formula & symmetry & functional & result \\
\hline
Li2CrO3 & C2/c & r2SCAN+U & hole eff. mass (5° from c) 3.1 m_e; hole effective mass along b 3.5 m_e; hole mass 5° off the bc-plane normal 18 m_e \\
NiV$_{2}$F$_{12}$ & P$\bar{1}$, no. 2 & r2SCAN+U+rVV10 & hole effective mass at 6° from [1$\bar{1}$0] 6.1 m_e; effective mass of holes in the [110] direction 21 m_e \\
C$_{8}$H$_{16}$N$_{4}$S$_{2}$ & P$\bar{1}$, no. 2 & r2SCAN+rVV10 & hole effective mass at 18° from [1$\bar{1}$$\bar{1}$] 1.4 m_e; hole mass 23° off the bc-plane normal 18 m_e; hole effective mass at 9° from [11$\bar{1}$] 30 m_e \\
La$_{3}$CrWO$_{6}$S$_{3}$ & P6$_{3}$/m, no. 176 & r2SCAN meta-GGA & hole effective mass in the ab plane 6.9 m_e; c-axis hole effective mass 0.82 m_e \\
C$_{14}$H$_{8}$S$_{4}$ (dibenzotetrathiafulvalene) & Cc, no. 9 & r2SCAN+rVV10 & hole effective mass at 11° from [10$\bar{1}$] 4.4 m_e; hole effective mass at 27° from [101] 24 m_e; hole effective mass along b 46 m_e \\
MgAuF$_{6}$ & R$\bar{3}$, no. 148 & r2SCAN meta-GGA & hole effective mass in the ab plane 19 m_e; c-axis hole effective mass 6.1 m_e \\
V$_{3}$OI$_{7}$ & P3m1, no. 156 & r2SCAN+U+rVV10 & hole effective mass in the ab plane 0.50 m_e; c-axis hole effective mass 14 m_e \\
KCeAgTe$_{3}$ & P2$_{1}$/m, no. 11 & r2SCAN+rVV10 & hole effective mass along b 0.36 m_e; effective mass of holes at 4° to the a-axis 5.7 m_e; m$_{h}$* (4° from c*) 46 m_e \\
LiMoO$_{2}$ & C2/m, no. 12 & r2SCAN+U & effective mass of holes at 5° to the a-axis 2.9 m_e; hole effective mass along b 6.3 m_e; m$_{h}$* (5° from c*) 15 m_e \\
KGe$_{2}$V$_{3}$O$_{9}$ & P6$_{3}$/mmc, no. 194 & r2SCAN+U & hole effective mass in the ab plane 17 m_e \\
Ag$_{2}$TiTe$_{3}$O$_{12}$ & C2/m, no. 12 & r2SCAN meta-GGA & hole eff. mass (2° from c) 0.85 m_e; hole mass 2° off the bc-plane normal 5.2 m_e; hole effective mass along b 8.8 m_e \\
Tl$_{2}$PbPuCl$_{8}$ & P2/m, no. 10 & r2SCAN+rVV10 & hole mass 3° off the bc-plane normal 0.80 m_e; hole eff. mass (3° from c) 3.0 m_e; hole effective mass along b 21 m_e \\
Y(SeO$_{4}$)F & C2/m, no. 12 & r2SCAN meta-GGA & m$_{h}$* (3° from c*) 4.1 m_e; effective mass of holes at 3° to the a-axis 16 m_e; hole effective mass along b 49 m_e \\
SrN$_{2}$I$_{2}$ & C2/m, no. 12 & r2SCAN+rVV10 & effective hole mass parallel to a 1.6 m_e; hole effective mass along b 2.2 m_e \\
RbNaCoBr$_{4}$ & P2$_{1}$/m, no. 11 & r2SCAN+U+rVV10 & hole effective mass along b 3.5 m_e; effective mass of holes at 7° to the a-axis 7.5 m_e; m$_{h}$* (7° from c*) 40 m_e \\
Li$_{4}$CdO$_{3}$ & R$\bar{3}$m, no. 166 & r2SCAN meta-GGA & hole effective mass in the ab plane 1.5 m_e; c-axis hole effective mass 6.3 m_e \\